Calculated properties

When a Si dangling bond (backed by three C) with added SH near the interface of Al2O3 on 4H-SiC(0001) (0.9 Å into the 4H-SiC from its (0001) silicon-face interface with Al$_2$O$_3$ (interface 1)) is calculated with r2SCAN (remark: one site in one model; the site was built around H, so may be tight; a lower structure may be missing; the passivant also bonds to other atoms; the passivant doesn't stay bonded at the defect; the defect moves or rebonds away from this site; its depth differs with its charge; not checked against measurements), the binding energy (positive if bound) relative to a free SH radical, charge +1 before and after is 0.43 eV and the binding energy (positive if bound) relative to a free SH radical (Fermi level at the VBM of 4H-SiC) is 0.55 eV.